Simulation summary

Rb<sub>2</sub>K<sub>2</sub>BeAs<sub>2</sub>(11-20) surface [R-3m, no. 166], film 5.7 angstroms in thickness by HSE06 => average nearest-neighbor distance ⟨d<sub>NN</sub>⟩ 2.699 Å, film thickness measured between the outermost atomic centers 3.486 Å, closest atom–atom distance 2.071 Å
Sc<sub>4</sub>Te<sub>3</sub>S<sub>9</sub> [Cm, no. 8] by OFR2 (remark: doubtful: it includes the strain energy of another functional's geometry) => formation energy referenced to the Cmcm phases of ScTe<sub>3</sub> and ScS<sub>3</sub> -48.81 meV atom⁻¹
Y<sub>5</sub>P<sub>4</sub>S(100) surface [I4/m, no. 87], film 8.8 angstroms in thickness by HSE06 (remark: doubtful: it includes the strain energy of another functional's geometry) => surface energy 1.1 J/m²
Pb3Cd2S5 [C2/m], Ga substituting for Pb (site 1 of 2), 1 in 9 by r²SCAN => energy of substitution 1.1 eV
Fe<sub>4</sub>CoNi<sub>3</sub>Pt<sub>4</sub> [Imm2, no. 44] by GAM (remark: doubtful: it includes the strain energy of another functional's geometry) => ΔH<sub>f</sub> -0.1 eV per atom
CsKAgSb(110) surface [Ama2, no. 40], film 5.1 angstroms in thickness by r2SCAN+D3(BJ) => surface energy 0.4 J/m²
CsRbY2Se4 [P-6m2], neutral Y vacancy, 32-atom cell by DD-PBE0 => calculated electronic gap between occupied and empty levels 0.000 eV
CsAlSe2 [Ama2], (110) surface, 13.8 Å film by r²SCAN => VBM depth below vacuum 5.2 eV
K<sub>2</sub>Sb<sub>2</sub>STe<sub>3</sub> [P1, no. 1] by HSE06 => calculated VBM–CBM gap 1.7 eV
wurtz-stannite MgCu<sub>2</sub>SiS<sub>4</sub>, Re substitutional on Si (Re<sub>Si</sub>), 1 in every 4 substituted by r²SCAN => total spin moment m<sub>s</sub> of the cell 1 Bohr magnetons, maximum local spin moment 0.493 Bohr magnetons
NbIr<sub>2</sub>Cu(100) surface [I4/mmm, no. 139], film 7.9 angstroms in thickness by r2SCAN+SOC (remark: doubtful: it includes the strain energy of another functional's geometry) => surface energy 2.9 J/m²
RuCo2Cu [P4/mmm], neutral Ru vacancy, 32-atom cell, from the pure elements by r2SCAN+rVV10 => formation energy E<sub>f</sub> 2.1 eV
Cd<sub>3</sub>Se<sub>2</sub>Te [I-4m2, no. 119], neutral interstitial Cd (Cd<sub>i</sub>), supercell of 30 atoms by r2SCAN+D4 => calculated largest energy gap near the Fermi level 0.735 eV, calculated electronic gap between occupied and empty levels 0.234 eV
In<sub>3</sub>AlN<sub>3</sub>As [P3m1, no. 156], neutral N vacancy (V<sub>N</sub>) (site 3 of 3), supercell of 32 atoms by r2SCAN+SOC => DOS within ~0.4 eV of E<sub>F</sub> 0.122 states/eV per atom
Ba<sub>2</sub>ThS<sub>6</sub>(100) surface [P4<sub>2</sub>/nmc, no. 137], film 10.9 angstroms in thickness by HSE06 => surface energy 0.4 J/m²
KNa2YCl6 [R3], neutral Na vacancy (site 1 of 2), 30-atom cell, from the pure elements by SevenNet-0 (machine-learned potential) => formation energy E<sub>f</sub> 3.1 eV
Rh<sub>3</sub>Pt(100) surface [I4/mmm, no. 139], film 7.6 angstroms in thickness by r2SCAN+D3(BJ)-ATM => surface energy 2.8 J/m²
UCrC<sub>2</sub> [Pnma, no. 62], Si substitutional on C (Si<sub>C</sub>) (6-fold site), 1 in every 16 substituted by PBEsol => energy of substitution 2.0 eV
SnGeSTe [Pm, no. 6], neutral S antisite on the Te site (S<sub>Te</sub>), 32-atom supercell, elemental reference states by HSE06 (remark: doubtful: it includes the strain energy of another functional's geometry) => formation energy E<sub>f</sub> -0.5 eV
Ru5Pt4 [I4/mmm] by r2SCAN+SOC (remark: doubtful: it includes the strain energy of another functional's geometry) => ΔH<sub>f</sub> 0.0 eV per atom
In<sub>4</sub>Ga<sub>4</sub>S<sub>3</sub>Se<sub>5</sub> [P3m1, no. 156], neutral S antisite on the Se site (S<sub>Se</sub>) (site 1 of 5), 48-atom supercell, elemental reference states by PET-OMat-S (machine-learned potential) (remark: doubtful: it includes the strain energy of another functional's geometry) => formation energy E<sub>f</sub> -0.2 eV
CrHfCN [Cm], neutral C vacancy, 32-atom cell, from the pure elements by r2SCAN+rVV10 (remark: doubtful: it includes the strain energy of another functional's geometry) => formation energy E<sub>f</sub> 1.8 eV
Ba<sub>4</sub>SbAsH<sub>2</sub> [Imma, no. 74] by r²SCAN => ΔH<sub>f</sub> -1.1 eV per atom
Cs<sub>2</sub>CaCl<sub>2</sub>I<sub>2</sub> [I4/mmm, no. 139] by PET-OMat-S (machine-learned potential) => volume per atom 43 Å3/atom
IrAl<sub>2</sub>O<sub>6</sub> [P4<sub>2</sub>/mnm, no. 136], Hg substitutional on Al (Hg<sub>Al</sub>), 1 in every 8 substituted by HISS => DOS within ~0.4 eV of E<sub>F</sub> 0.113 states/eV per atom
IrB<sub>3</sub> [P6<sub>3</sub>/mmc, no. 194], neutral B vacancy (V<sub>B</sub>) (4-fold site), 32-atom cell, Ir-rich growth conditions by r²SCAN => formation energy E<sub>f</sub> 0.4 eV
PbCl2 [Fm-3m], neutral Cl interstitial, 24-atom cell by r2SCAN+rVV10 => total spin moment m<sub>s</sub> of the cell 1 Bohr magnetons, maximum local spin moment 0.399 Bohr magnetons
Ca3Al2Si2 [Immm], (010) surface, 8.9 Å film by r2SCAN+rVV10 => calculated VBM–CBM gap 0.0 eV
Nb<sub>3</sub>Rh [Pm-3n, no. 223], Hf substitutional on Nb (Hf<sub>Nb</sub>), 1 in every 24 substituted by HSE06 => DOS within ~0.4 eV of E<sub>F</sub> 0.529 states/eV per atom
BaZnGa(010) surface [Pnma, no. 62], film 9.7 angstroms in thickness by LDA => DOS within ~0.2 eV of E<sub>F</sub> 0.619 states/eV per atom
K8BC7 [P1], middle pair by HSE06 => calculated largest energy gap near the Fermi level 1.767 eV, calculated electronic gap between occupied and empty levels 1.767 eV, total spin moment m<sub>s</sub> of the cell 2 Bohr magnetons, maximum local spin moment 0.169 Bohr magnetons, defect pairing energy (negative when pairing is favourable) -0.003 eV
BaCu<sub>4</sub>Se<sub>3</sub> [Cmcm, no. 63] by r2SCAN+D3(BJ)+SOC => calculated electronic gap between occupied and empty levels 0.073 eV